Computed values

beta-GaSe by HSE06+BSE -> median optical transition energy 4.821 eV
Lu2NbVO8 in C2, at 1.5 GPa by DFT-r2SCAN -> median optical transition energy 7.673 eV
orthorhombic In4GaB2P7 in Imm2, (010) biaxial strain, ε = +2% by DFT-r2SCAN -> median optical transition energy 4.334 eV, energy relative to the unstrained structure 7.465 meV per atom, mean in-plane stress σ_∥ (positive = tensile) 2.953 GPa
Kr in P63/mmc by rev-vdW-DF2 -> median optical transition energy 12.39 eV
monoclinic Mg3Nb2O8 in C2/m by mBJ -> median optical transition energy 9.163 eV
cinnabar-type HgSe in P3221 by r²SCAN+D3(BJ) -> median optical transition energy 3.759 eV
beta-PbO by AK13 -> median optical transition energy 6.053 eV
orthorhombic Rb2Ag2ZrSe4 in C222, external pressure of 2 GPa by LAK -> median optical transition energy 5.634 eV
rhombohedral LuAlB2O6 in R-3, (0001) biaxial strain, ε_∥ = +2.4%, ε_⊥ = 0 by DFT-r2SCAN -> median optical transition energy 11.87 eV, energy relative to the unstrained structure 16.24 meV per atom, mean in-plane stress σ_∥ (positive = tensile) 11.71 GPa
rhombohedral CaSiF6 in R-3, uniaxial strain ∥ [0001]: +2%, transverse dimensions constant by DFT-PBEsol -> median optical transition energy 16.36 eV, uniaxial stress σ (positive in tension) 0.897 GPa
Au2HgSiSe4 in Pmn21 by DFT-PBEsol -> median optical transition energy 3.382 eV
orthorhombic AgInTe2 in Pmc21 by GW (G₀W₀@HSE06) -> median optical transition energy 4.354 eV
NaLi2AcP2 in P-3m1, -0.8% uniaxial strain along [0001] by DFT-PBEsol -> median optical transition energy 3.516 eV, energy relative to the unstrained structure 0.387 meV per atom, uniaxial stress σ (positive in tension) -0.709 GPa
SrBi2O6 in P-31m, +2% uniaxial strain along [11-20] by DFT-r2SCAN -> median optical transition energy 7.473 eV, energy relative to the unstrained structure 2.255 meV per atom, uniaxial stress σ (positive in tension) 2.372 GPa
rhombohedral La2ScAlO6 in R-3 by DFT-r2SCAN -> median optical transition energy 8.961 eV
monoclinic Mg3Al2P4 in C2/c, external pressure of 6 GPa by mTASK -> median optical transition energy 6.282 eV
O3-NaScO2, shear strain of +2.25% between the [0001] and [1-100] directions by DFT-PBEsol -> median optical transition energy 8.076 eV, energy relative to the unstrained structure 0.961 meV per atom, shearing stress (τ) 1.207 GPa
trigonal MgAl2SnO6 in P-3m1, external pressure of 3 GPa by SCAN+rVV10 -> median optical transition energy 10.44 eV
monoclinic BaSeF6 in C2, in the BaSF6 lattice by HSE06+BSE -> median optical transition energy 9.478 eV
zircon-type LuPO4 by DFT-PBEsol -> median optical transition energy 11.02 eV
orthorhombic Cu2ZnGeS4 in Ama2, (001) biaxial strain, ε = -3% by DFT-r2SCAN -> median optical transition energy 5.041 eV, energy relative to the unstrained structure 11.24 meV per atom, mean in-plane stress σ_∥ (positive = tensile) -3.301 GPa
monoclinic SrSbO3 in C2/m, in the SrBiO3 lattice by DFT-r2SCAN -> median optical transition energy 5.685 eV
trigonal Sn2Cd6S7Se in P3m1 by DFT-r2SCAN -> median optical transition energy 5.075 eV
MoO3-II in P21/m, (001) biaxial strain, ε = -1.5% by DFT-r2SCAN -> median optical transition energy 5.882 eV
anatase TiO2 in I41/amd by optB88-vdW -> median optical transition energy 4.964 eV
tetragonal CaCu2GeSe4 in I-4 by DFT-r2SCAN -> median optical transition energy 3.309 eV
chalcopyrite MgSiAs2 in I-42d, +0.75% shear strain between [100] and [001] by SCAN -> median optical transition energy 4.532 eV, energy relative to the unstrained structure 0.196 meV per atom, shearing stress (τ) 0.359 GPa
orthorhombic In3Al2AsSb4 in Imm2, in the In3Ga2AsSb4 lattice by DFT-r2SCAN -> median optical transition energy 3.597 eV
α-CO in P213, -3.6% uniaxial strain along [001], other dimensions held by DD-RSH-CAM -> median optical transition energy 18.34 eV
monoclinic Ba2BiTaO6, uniaxially strained by +0.75% along [001] by DFT-r2SCAN -> median optical transition energy 7.049 eV, energy relative to the unstrained structure 0.423 meV per atom, uniaxial stress σ (positive in tension) 1.273 GPa
monoclinic Cu2ZnSiSSe3 in Cm by DFT-PBEsol -> median optical transition energy 4.229 eV, directional harmonic mean hole mass ⟨1/m_h*⟩⁻¹ 0.269 m₀
SiSe2 in P-3m1 by rev-vdW-DF2 -> median optical transition energy 4.547 eV